Calculated properties

crystal	space group	case	theory	remark	result
Ni2AlSi2Ge	P21, No. 4	-	SevenNet-l3i5 (machine-learned potential)	-	formation energy -0.4 eV atom⁻¹
AgPb2ClBr4	C2/m, No. 12	(100) surface, 11.9 Å thick layer	DFT-r2SCAN	-	EA 4.2 eV
barium silicide BaSi	Pnma, No. 62	(010) surface, 6.1 Å thick layer	DFT-r2SCAN	-	calculated band-gap energy 0.0 eV
strontium zinc sulfide Sr2ZnS3	Pnma, No. 62	As_S center (site 2 of 3), sublattice concentration 1/24	SOGGA	doubtful: it includes the strain energy of another functional's geometry	ΔE_sub 3.1 eV
cadmium mercury zinc sulfide CdHg3ZnS5	Cm, No. 8	Hg_i^{0} center, 30-atom supercell, referenced to the pure elements	DFT-r2SCAN	-	defect formation enthalpy ΔH_f 1.5 eV
Pb4SnSSe4	C2/m	(010) surface, 4.3 Å film	HISS	-	valence band maximum below the vacuum level 5.2 eV
Hf4C2SbAs	P-6m2	(11-20) surface, 6.7 Å film	r2SCAN+D3(BJ)-ATM	-	WF 3.8 eV
Au-Cu compound Au3Cu	I4/mmm, No. 139	(100) surface, 9.9 Å thick layer	MACE-MPA-0 (machine-learned potential)	-	γ_surf 0.9 J/m^2
potassium barium bismuth oxide KBa2BiO5	Immm, No. 71	(100) surface, 8.6 Å thick layer	DFT-HSE06	-	average nearest-neighbour interatomic distance 2.271 Å; slab thickness between the outermost nuclei 6.869 Å; smallest interatomic separation 2.070 Å
Fe-Co-Ni compound Fe3CoNi6	P21/m, No. 11	(010) surface, 4.0 Å thick layer	r2SCAN+rVV10	doubtful: it includes the strain energy of another functional's geometry	γ_surf 2.5 J/m^2
scandium molybdenum nitride Sc5MoN6	C2/m, No. 12	(010) surface, 14.0 Å thick layer	rev-vdW-DF2	doubtful: it includes the strain energy of another functional's geometry	γ_surf 2.8 J/m^2
SrBe2P2	I4/mmm	-	DFT-HSE06	-	effective mass of electrons 0.28 mₑ
stannite Cu2HgSnS4	-	Pb_Cu center, sublattice concentration 1/8	DFT-r2SCAN	-	ΔE_sub 1.3 eV
W-Pt compound WPt5	R32, No. 155	(10-10) surface, 8.3 Å thick layer	SG4	doubtful: it includes the strain energy of another functional's geometry	γ_surf 2.6 J/m^2
Ca-Mg-Pt-Al compound Ca2MgPt4Al3	P-4m2, No. 115	Li_Mg center, sublattice concentration 1/4	DFT-r2SCAN	-	a 4.158 Å; c-axis length 10.82 Å; average distance from the dopant site to its 8 nearest neighbors 2.737 Å; relative change in mean atomic volume -0.796 %
Sc-Rh-Al compound Sc3Rh2Al	P4/mmm, No. 123	(110) surface, 9.1 Å thick layer	rev-vdW-DF2	doubtful	N(E) within ~0.2 eV of E_F 0.722 states/eV per atom
MoW3Cr2Pd2N2	Fmmm, No. 69	-	DFT-r2SCAN	-	mass per unit volume 12.80 g cm⁻³; average nearest-neighbour interatomic distance 2.152 Å; a 7.751 Å; lattice constant b 8.142 Å; c-axis length 8.159 Å; average bond length from Mo to its 2 closest atoms 2.039 Å
iridium palladium nickel silicide IrPd3Ni4Si8	Cm, No. 8	v_Pd^{0} center (next to 2 Ni, 2 Pd and 6 Si), calculated in a cell of 32 atoms	DFT-r2SCAN	-	mean radial displacement of the defect's first coordination shell (positive outward) -0.086 Å; largest displacement of a host atom 0.229 Å
Ruddlesden-Popper Sr2TiO4	I4/mmm	(100) surface, 9.7 Å film	DFT (LDA)	-	valence band maximum below the vacuum level 4.3 eV
β-MgMoO4	-	Au_Mg center (site 2 of 2), sublattice concentration 1/4	DFT (LDA)	-	cell spin magnetic moment 1 μB; highest spin magnetic moment among all atomic sites 0.476 μB
LiScI4	C2/m	-	TM	doubtful	m_h* (harmonic average over directions) 0.978 mₑ
InGa3Te2S2	Pm	-	PET-OMAD-S+D3(BJ) (machine-learned potential)	-	B_0 35 GPa
kesterite-type Cu2ZnSnSe4	-	S_Se center, sublattice concentration 1/20	DFT-r2SCAN	-	ΔE_sub -0.2 eV
barium strontium indium phosphide BaSrIn4P4	P2/m, No. 10	-	DFT-r2SCAN	-	average bond length from Sr to its 6 closest atoms 3.132 Å; average bond length from Ba to its 6 closest atoms 3.174 Å